Calculated properties

Q: What does HSE06 on r2SCAN geometries give for an O atom (bonded to 4 In; 2.99 Å from the defect) at interstitial H (charge -1; as H on metal; nearest metals In at 1.9 Å, In at 1.9 Å, In at 2.6 Å, In at 2.6 Å and In at 3.8 Å) in amorphous form of In2O3 (remark: such values missed their lab check; a learned potential made the glass; usually not the lowest form at this charge)?
A: The quadrupole coupling C_Q of ¹⁷O is -2.06 MHz.

Task: estimate the r2SCAN+rVV10//rev-vdW-DF2 result for SiH3-covered Co/Si-terminated CoSi(100) (1.17 nm² cell) (remark: not checked against measurements; the slab's lower magnetic state isn't used).
Answer: mean formation energy per adsorbate (6.8 per nm², against SiH4(g) and H2(g)) -1.01 eV and mean formation energy per adsorbate (8.5 per nm², against SiH4(g) and H2(g)) -0.63 eV